Crystal	Symmetry	System	Method	z_max − z_min of the non-H nuclei in the slab [Å]	Minimum interatomic distance excluding H atoms [Å]
alpha-Sn(110) surface	Fd-3m	H-capped slab of thickness 9.3 Å	PBEsol	6.816	2.804